Computed values

When a W atom (in a molecule with no bond to the surface; bonded to 4 N) of intact adsorbed W(NtBu)2(NMe2)2 on (0001) surface of β-Si3N4 with NH2 and NH coverages of 6.0 and 6.0 nm⁻² (adsorption density 0.67 nm⁻²) is calculated with HSE06 ΔSCF on r²SCAN+rVV10 geometries (remark: not checked against measurements; less sure for a transition metal in a compound), the core-level W 4f7/2 binding-energy shift (relative to W bonded to 4 N in gaseous W(NtBu)2(NMe2)2) is -0.64 eV. We ran HSE06 ΔSCF on r²SCAN+rVV10 geometries on a W atom (bonded to 4 N, and to O of the surface) of intact adsorbed W(NtBu)2(NMe2)2 on am-Al2O3 with a surface OH concentration of 7.2 per nm² (adsorption density 0.45 nm⁻²) (remark: not checked against measurements; one small patch, and a learned potential made the glass; the surface is metastable, as it has a lower form; at best metastable, as a reacted form is lower; less sure for a transition metal in a compound) and found that its core-level W 4f7/2 binding-energy shift (relative to W bonded to 4 N in gaseous W(NtBu)2(NMe2)2) is 0.50 eV.